Simulation summary

zinc-blende GaSb (F-43m), (110) surface, 6.6 Å film by hybrid DFT (HSE06) → conduction band minimum below the vacuum level 4.3 eV [experiment: electron affinity 4.06 eV (single crystal, (110) face, photoelectric threshold minus gap)]
Sn2ZrPtS4Se4, two-dimensional structure by DFT-PBEsol → conduction band minimum below the vacuum level 5.3 eV
HfO2 (P42/nmc), (100) surface, 8.9 Å film by DFT-PBE → conduction band minimum below the vacuum level 1.7 eV [experiment: HfO2 (phase not stated): electron affinity 2.5 eV]
BAlN2 (Pmn2_1, orthorhombic), (100) slab, 7.1 Å film by DFT-PBEsol → conduction band minimum below the vacuum level 2.4 eV
Cd2AsCl (P3m1), (11-20) surface, 6.7 Å film by DFT-PBE → conduction band minimum below the vacuum level 4.2 eV
ordered CuGa0.5Al0.5O2 (P-3m1, trigonal), (10-10) slab, 12.6 Å film by DFT-PBEsol → conduction band minimum below the vacuum level 4.1 eV
Sc2BiO4Br, (101)-oriented film, about 7 Å thick (on the ordered crystal's own axes), with Se for the outermost O by DFT-PBEsol → conduction band minimum below the vacuum level 3.7 eV
ordered Bi2S0.5Se1.5Te (C2/m, monoclinic), two-dimensional structure, 2 layers by PBE0@PBE → conduction band minimum below the vacuum level 4.5 eV
ordered PbS0.8Te0.2 (C2/m, monoclinic), (100) slab, 12.4 Å film by DFT (LDA) → conduction band minimum below the vacuum level 4.1 eV
9R-zinc sulphide, (11-20) slab, 5.8 Å film by DFT-PBE → conduction band minimum below the vacuum level 3.5 eV [experiment: ZnS (phase not stated): electron affinity 3.9 eV (300 K)]
GeSiN2O (P2_1, monoclinic), (100) slab, 19.2 Å film by PBE+D3(BJ) → conduction band minimum below the vacuum level 3.7 eV
zinc telluride, (110)-oriented film, about 9 Å thick by DFT-PBE → conduction band minimum below the vacuum level 3.5 eV
zirconium dioxide, (100)-oriented film, about 9 Å thick by DFT-PBE → conduction band minimum below the vacuum level 2.2 eV
zincblende cadmium sulphide, (110) slab, 12.5 Å film by PW91 → conduction band minimum below the vacuum level 4.6 eV [experiment: CdS (P63mc): electron affinity 4.5 eV (n-type)]
zincblende aluminum phosphide (F-43m, cubic), (110) slab, 3.9 Å film by hybrid DFT (HSE06) → conduction band minimum below the vacuum level 3.5 eV
NiWO4 (P2/c), (001) surface, 4.9 Å film by HSEsol (remark: not the ground state) → conduction band minimum below the vacuum level 4.8 eV
CaMoS2Cl (I-4m2, tetragonal), (100) slab, 7.6 Å film by DFT-PBE → conduction band minimum below the vacuum level 4.9 eV
alpha-HGaO2, (010) slab, 6.0 Å film by revTPSS → conduction band minimum below the vacuum level 4.2 eV
AlBAsSb (R3m, rhombohedral), (11-20) slab, 7.8 Å film by revPBE → conduction band minimum below the vacuum level 4.2 eV
Al2AsSb (R3m), (11-20) surface, 10.4 Å film by DFT (LDA) → conduction band minimum below the vacuum level 4.7 eV
ordered Sn0.5Ge0.5 (F-43m, cubic), (110) slab, 6.5 Å film, hydrogen-capped by PBE+D3(BJ) → conduction band minimum below the vacuum level 3.7 eV
β-BaZn2As2 (I4/mmm, tetragonal), (101) slab, 11.7 Å film by r²SCAN+D3(BJ) → conduction band minimum below the vacuum level 4.0 eV
sodium oxide (Fm-3m, cubic), (111) slab, 19.2 Å film by HSE06@PBE → conduction band minimum below the vacuum level 1.3 eV
B1 zinc oxide, (110) slab, 6.1 Å film by PW91 → conduction band minimum below the vacuum level 5.2 eV [experiment: ZnO (P63mc): electron affinity 4.35 eV (approximate)]